dyscrasite (Ag3Sb) in Pmm2, Mg replacing Ag (MgAg) (site 3 of 3), 1 out of 24 by GGA-PBEsol (remark: doubtful: it includes the strain energy of another functional's geometry) -> substitution energy E_sub -0.68 eV
MoN in P63/mmc, Ti substituting for Mo (site 1 of 2), 1 in 16 by GGA-PBEsol -> substitution energy E_sub -3.15 eV
ordered In0.25Al0.75As in P-43m, Mg replacing Al (MgAl), 1 out of 12 by GGA-PBE (remark: doubtful) -> substitution energy E_sub 0.62 eV
ReRu3 in P6_3/mmc, Mo replacing Re (MoRe), 1 out of 6 by MACE-MPA-0 (machine-learned potential) -> substitution energy E_sub 0.02 eV